Calculated properties

orthorhombic strontium zinc germanide Sr2Zn3Ge (Pmm2, No. 25)
functional: HSE06 hybrid DFT
lowest optical-branch frequency at the BZ center (negative for an imaginary mode): 76.42 1/cm

tetragonal calcium gold oxide CaAu2O4 (I4_1/a, No. 88)
functional: HSE06 hybrid DFT
calculated lowest direct bandgap: 3.335 eV

tetragonal bismuth silver gallium sulfide BiAg2GaS4 (I-4, No. 82)
functional: DFT (PBEsol)
remark: doubtful
conduction-band effective mass: 0.51 m0

rhombohedral As2GeTe4 (R-3m, No. 166), under biaxial strain of +2.4% in the (0001) plane, other dimensions fixed
functional: rVV10
lowest optical-branch frequency at the BZ center (negative for an imaginary mode): -85.58 1/cm

tetragonal CGe2Sn3 (I-4m2, No. 119)
functional: MACE-MPA-0 (machine-learned potential)
Voigt–Reuss–Hill shear modulus: 28.50 GPa
Young's modulus E in the Hill approximation: 75.39 GPa
elastic constant C11: 110.9 GPa
elastic constant C12: 39.72 GPa
elastic constant C13: 58.35 GPa
elastic constant C33: 104.2 GPa

tetragonal RuSi (ruthenium monosilicide) (P4/nmm, No. 129)
functional: HSE06 hybrid DFT
electronic DOS in a window of about ±0.4 eV centered on the Fermi energy: 0.370 states/eV per atom

tetragonal F2Fe2OPb2S2 (I4/mmm, No. 139), (001) in-plane biaxial strain of -2%
functional: PET-OMat-S (machine-learned potential)
lowest optical-branch frequency at the BZ center (negative for an imaginary mode): 39.87 1/cm

tetragonal intermetallic BaSrGa2Al2 (P4mm, No. 99)
functional: r2SCAN meta-GGA
lattice parameter a: 4.445 Å
unit cell dimension c: 8.040 Å
crystallographic density D_x: 4.373 g/cm³
avg. NN distance r_NN: 2.913 Å

hexagonal calcium nickel copper silicide CaNiCuSi (P6_3mc, No. 186)
functional: r2SCAN meta-GGA
mean atomic volume: 17 Å³ per atom

trigonal Al2As3In4P3 (P3m1, No. 156), at a pressure of 4 GPa
functional: DFT (PBEsol)
lowest optical-branch frequency at the BZ center (negative for an imaginary mode): 28.20 1/cm

monoclinic intermetallic Sr6Ag3AlSn2 (C2, No. 5)
functional: HSE06 hybrid DFT
calculated energy band gap: 0.0 eV

tetragonal CdF2I2Rb2 (I4/mmm, No. 139), (001) in-plane biaxial strain of -1%
functional: CAM-B3LYP
calculated lowest direct bandgap: 6.430 eV

hexagonal intermetallic Ti2RhPtGa2 (P-6m2, No. 187)
functional: DFT-LDA
electronic DOS in a window of about ±0.2 eV centered on the Fermi energy: 0.611 states/eV per atom

NaCl-type mercury oxide
functional: r²SCAN+rVV10
calculated energy band gap: 0.0 eV
observed: HgO (montroydite, Pnma): band gap = 1.9 eV

trigonal BTe (P-3m1, No. 164)
functional: HSE06+D3
lowest optical-branch frequency at the BZ center (negative for an imaginary mode): 95.56 1/cm

triclinic indium bismuth tantalum oxide InBi3Ta4O16 (P1, No. 1)
functional: r2SCAN meta-GGA
average bond length from In to its 7 closest atoms: 2.355 Å